DFT results

compound  system  functional  remark  result
SiH2OC(CF3)(CHC(CF3)(O)) adsorbed on Ir(111)  -  RPBE//rev-vdW-DF2  the same calculation in rev-vdW-DF2 missed its lab check; a pose with a barely broken bond is lower; some starts fell apart, so it may be short-lived  ΔE_form against gas-phase H2O, CH4, SiH4, HF and H2 10.76 eV
intermediate in the aqueous oxidation of the Si-Si bond of SiH(OSiH3)2-SiH3 (a cluster model of silicon's native oxide) by peracetic acid  3 further explicit waters, etchant at 1 mol/L, multistep oxidation; at this point: adduct  B3LYP-D4/C-PCM  -  r(Si–Si_leaving) 2.363 Å
wurtzite AlN with O on 6.25% of the anion sites and compensating vacancies on 2.08% of the cation sites  stress-free, Al47N45O3 cell, single domain  r²SCAN+rVV10  not checked against measurements  piezoelectric coefficient e33 1.48 C/m²; piezoelectric coefficient e31 -0.64 C/m²; piezoelectric coefficient e15 -0.32 C/m²; e31,f piezoelectric coefficient of a substrate-clamped film -1.07 C/m²
interstitial F in amorphous Ga-Zn oxide (Ga:Zn = 1:5)  at a site where it rests at charge -1 as a fluoride ion, with F bonded to Zn at 1.98 Å, Zn at 2.14 Å, Zn at 2.49 Å, Fermi level at the conduction band minimum, against ½F2  HSE06 (relaxed in HSE06)  a learned potential made the glass; not checked against measurements; one site in one model  defect formation energy E^f[X^q] for q = -1 -3.62 eV
bare W(110)  reaction MoO2Cl2 → MoO2Cl2* (between the inhibitors) at a full inhibitor layer of acetylacetone (enol) (bound by Hacac → C5H7O2* + ½ H2; 2.7 per nm²), 1.48 nm² cell  rev-vdW-DF2//r²SCAN+rVV10  not checked against measurements  reaction energy from the separated reactants to the adsorbed products -2.45 eV
4H-carborundum  defect pair of B on the Si site and O on the C site, ground-state configuration in each charge state  DFT-r2SCAN  not checked against measurements  relaxation volume of the defect with charge +1, electron chemical potential at the VBM -6.4 Å^3; V_rel (q = +1, E_F = CBM) -6.1 Å^3; biaxial strain coefficient of the formation energy ((001) plane, tensile strain positive) in charge state +1, Fermi energy at the valence-band maximum 76 meV/%; strain derivative of the defect formation energy for uniaxial stress along [100] (tensile strain positive), charge state +1, E_F at the VBM, minimum over defect orientations -13 meV/%; max. dE_f/dε over orientations (uniaxial stress ∥ [100], tensile ε > 0, q = +1, E_F = E_VBM) 117 meV/%
Ta(CH3) adsorbed on the N-terminated (10-11) surface of ε-TaN  -  optB88-vdW//rev-vdW-DF2  the same calculation in rev-vdW-DF2 missed its lab check  formation energy relative to Ta(s), CH4(g) and H2(g) 0.79 eV
H2S on clean AlN(10-10)  coverage 1.08 per nm², reacted: split into SH (on Al) and H (on N), 1 S-H bond opened  rev-vdW-DF2//r²SCAN+rVV10  not checked against measurements  reaction energy for chemisorption from the gas, with reaction at the surface (negative = exothermic) -2.70 eV